{"compound": "a single Ru adatom on two layers of pseudomorphic Ag on Mo(110)", "method": "DFT-PBEsol", "remark": "the same calculation in r2SCAN+rVV10 missed its lab check on metal adatoms; the added element's arrangement is assumed", "adsorption energy referenced to the isolated gas-phase atom (negative if bound) [eV]": -3.511}
{"compound": "the gas-phase ion-pair formation e⁻ + AlH2(NEtMe2) → AlH2⁻ + NEtMe2⁺ + e⁻", "method": "CCSD(T)//ωB97X-D3(BJ)", "remark": "not checked against measurements", "thermodynamic threshold energy at 0 K [eV]": 7.80}
{"compound": "one Rh adatom on freestanding perfect h-BN monolayer with the in-plane lattice expanded by 2% biaxially", "method": "rev-vdW-DF2 on r²SCAN+rVV10 geometries", "remark": "the same calculation in r2SCAN+rVV10 missed its lab check", "adsorption energy at the most stable site, relative to the isolated atom (positive = bound) [eV]": 1.47, "energy at the top of the pass-through barrier, relative to the atom far from the sheet [eV]": 4.06}
{"compound": "unsupported 4-cation-layer HfO2 (100) slab cleaved from the cubic Fm-3m phase", "system": "without adsorbed species", "method": "r²SCAN+rVV10", "remark": "not checked against measurements; the film left that phase as it relaxed, and what it became depends on the search", "average bond length d_avg of surface O coordinated to 2 metal atoms [Å]": 2.01, "⟨q_Bader⟩ of surface O_2c [e]": -1.27, "average bond length d_avg of surface O coordinated to 3 metal atoms [Å]": 2.05, "⟨q_Bader⟩ of surface O_3c [e]": -1.28, "average bond length d_avg of surface O coordinated to 4 metal atoms [Å]": 2.22, "⟨q_Bader⟩ of surface O_4c [e]": -1.35}
{"compound": "H2S adsorbed on the bare (111) facet of Ir", "system": "molecularly adsorbed at 0.98 per nm²", "method": "RPBE", "remark": "the same calculation in r2SCAN+rVV10 missed its lab check; at best metastable, as a reacted form is lower in r2SCAN+rVV10", "adsorption energy E_ads (negative = exothermic) [eV]": -0.51}
{"compound": "amorphous SiO2 with 4.1 OH per 100 Å² of surface", "system": "reaction O-H* + Hf(NMe2)4 → O-Hf(NMe2)3* + HNMe2 (Hf(NMe2)4 = tetrakis(dimethylamido)hafnium) at a full inhibitor layer of butyltrihydroxysilane (bound by Si(nBu)(OH)3 + H* → SiC4H11O2* + H2O; 2.8 per nm²), simulation cell cross-section 1.45 nm²", "method": "r²SCAN+rVV10", "remark": "not checked against measurements; one patch of a glass that a learned potential made; the slab has a lower form", "energy change of reaction from isolated reactants to adsorbed products [eV]": -1.22}
{"compound": "uncharged aqueous species [Ti(C3H6NO3)(OH)3(H2O)]", "system": "octahedral, singlet, ligand bound by 1 amine N and 1 carboxyl O, protonated at alcohol O; ligand, in any protonation state: L-serinate", "method": "ωB97M-V/SMD//B3LYP-D4 with 12 explicit outer waters", "net IAO charge on the outer-sphere waters [e]": 0.00}
{"compound": "dissociation of Ir(CO)(NO)⁺ into Ir(CO) and NO⁺ in the gas phase", "method": "ωB97M-V//ωB97X-D3(BJ)", "remark": "not checked against measurements; unsure, as CCSD(T) disagrees; the double hybrid and the other functionals disagree", "ΔE_diss(0 K) [eV]": 3.00}